Simulation summary

Formula & Symmetry & System & lab value & Functional & Remark & Result \\
\hline
ramsdellite-type TiO$_2$ & - & - & TiO2 (anatase, I41/amd): band gap 3.2 eV (bulk) & vdW-DF-cx & - & calculated energy band gap 2.54 eV \\
BiInAs2 & R3m & - & - & mTASK & - & density of electronic states g(E) within roughly 0.4 eV on either side of the Fermi level 0.373 states/eV per atom \\
TiNi$_2$Pt$_2$ & P2/m, monoclinic & superlattice with a 1 + 1 repeat & - & HSE06 & - & magnetization M 0.50 μB/atom \\
Sc$_4$Au$_2$TlCd & P4/mmm, tetragonal & superlattice with a 1 + 1 repeat & - & SevenNet-l3i5 (machine-learned potential) & - & compression modulus 69 GPa \\
Mn$_2$VSi & F-43m, cubic & - & - & rMS-RPBEl & doubtful: it includes the strain energy of another functional's geometry & formation energy from the elements -0.23 eV/atom \\
GaAlSeS & - & free-standing 2D crystal & - & rVV10 & doubtful & electron affinity (EA) 3.56 eV \\
AgAuCu$_4$ & Amm2, orthorhombic & superlattice with a 1 + 1 repeat & - & BEEF-vdW & - & density of electronic states g(E) within roughly 0.4 eV on either side of the Fermi level 0.275 states/eV per atom \\
HfInN$_2$ & P4/nmm, tetragonal & superlattice with a 2 + 2 repeat & - & AM05 & - & density of electronic states g(E) within roughly 0.4 eV on either side of the Fermi level 0.183 states/eV per atom \\
Nb$_4$PdIn & Cmmm, orthorhombic & - & - & vdW-DF-cx & doubtful: it includes the strain energy of another functional's geometry & formation energy from the elements -0.19 eV/atom \\
K$_2$BiSbS$_2$Te$_2$ & Pm, monoclinic & superlattice with a 1 + 1 repeat & - & LDA & doubtful: it includes the strain energy of another functional's geometry & formation energy from the elements -0.69 eV/atom \\
NbNi$_3$ & P6$_3$/mmc, hexagonal & - & - & HSE06 & - & calculated energy band gap 0.00 eV \\
VMo$_2$ & P-3m1, trigonal & - & - & SevenNet-0 (machine-learned potential) & - & elastic modulus C$_{11}$ 282.3 GPa; elastic modulus C$_{12}$ 247.4 GPa; elastic modulus C$_{13}$ 209.1 GPa; elastic modulus C$_{33}$ 305.0 GPa; elastic modulus C$_{44}$ 26.20 GPa \\
NiPtCu$_6$ & P4/nmm, tetragonal & superlattice with a 2 + 2 repeat & - & PBEsol & - & mean atomic volume 11.7 Å³ per atom \\
AcHFI & R3m & - & - & rVV10 & - & harmonic average of the effective mass of holes over crystal directions 0.880 m₀; isotropic shear modulus μ (Hill approximation) 20.35 GPa; Young's modulus (Voigt–Reuss–Hill average) 53.07 GPa; elastic modulus C$_{11}$ 107.5 GPa; elastic modulus C$_{12}$ 29.48 GPa; elastic modulus C$_{13}$ 12.73 GPa \\
TaMoIrRh & Pmmm, orthorhombic & - & - & r²SCAN+rVV10 & - & density of electronic states g(E) within roughly 0.4 eV on either side of the Fermi level 0.717 states/eV per atom \\
BaLiAs & Cmcm, orthorhombic & - & - & r2SCAN & - & harmonic average of the effective mass of holes over crystal directions 0.427 m₀ \\
NaLiTi$_2$S$_4$ & P2$_1$/m, monoclinic & superlattice with a 2 + 2 repeat & - & r²SCAN+rVV10 & - & formation energy from the elements -1.67 eV/atom \\
LuSe & P6$_3$/mmc, hexagonal & - & - & MS-PBEl & doubtful: it includes the strain energy of another functional's geometry & formation energy from the elements -1.55 eV/atom \\
MnCo$_2$ & Fmmm, orthorhombic & - & - & PBEsol & - & spin polarisation near the Fermi level -14.01 %; maximum site-projected spin moment 1.786 Bohr magnetons \\
Ta$_2$Mo$_2$CoIrRh$_2$ & Pmmm, orthorhombic & superlattice with a 2 + 2 repeat & - & r²SCAN+rVV10 & - & mean atomic volume 14.6 Å³ per atom \\
RbAlAsH & R3m, rhombohedral & - & - & WC & - & mean atomic volume 22.8 Å³ per atom \\
HfTiI5Br & Cm & 1 + 1 superlattice & - & LDA & doubtful: the k-mesh, or the interpolation on it, may be too coarse & magnetization M 0.09 μB/atom \\
Zr$_2$Mn$_2$Co$_2$SnPb & Pmn2$_1$, orthorhombic & superlattice with a 2 + 2 repeat & - & r2SCAN & doubtful: the cells may be in different spin or electronic states, so their differences needn't come from the stated change & formation energy from the elements -0.09 eV/atom \\
SmCoGe & P4/nmm & - & - & MACE-MPA-0 (machine-learned potential) & - & compression modulus 77 GPa \\
CrB-type VB & Cmcm & - & - & r2SCAN & - & density of electronic states g(E) within roughly 0.4 eV on either side of the Fermi level 0.305 states/eV per atom \\
MgZrCo$_2$Ni$_2$ & Imm2, orthorhombic & superlattice with a 1 + 1 repeat & - & HISS & - & calculated energy band gap 0.00 eV \\
CrB-type YGe & Cmcm, orthorhombic & - & - & PBEsol & - & formation energy from the elements -0.98 eV/atom \\
Nb2Ir3Ru3 & P-6m2 & 1 + 1 superlattice & - & r2SCAN & - & density of electronic states g(E) within roughly 0.4 eV on either side of the Fermi level 0.959 states/eV per atom \\
Rb$_2$InGaAs$_2$H$_2$ & P3m1, trigonal & superlattice with a 2 + 2 repeat & - & HSE06 & - & calculated density 4.214 g/cc; average nearest-neighbour interatomic distance 2.211 Å; a 4.222 Å; lattice parameter c 25.90 Å; average nearest-neighbor distance for gallium atoms 1.637 Å; average nearest-neighbor distance for indium atoms 1.830 Å \\
Mo$_3$WTe$_4$Se$_4$ & Pm, monoclinic & - & - & rev-vdW-DF2 & - & formation energy from the elements -0.40 eV/atom \\
MnCdSe$_2$ & P-3m1, trigonal & superlattice with a 1 + 1 repeat & - & r2SCAN & - & formation energy from the elements -0.73 eV/atom \\
Ba$_2$GaNbO$_6$ & Fm-3m, cubic & - & - & optB88-vdW & doubtful: it includes the strain energy of another functional's geometry & formation energy from the elements -3.13 eV/atom \\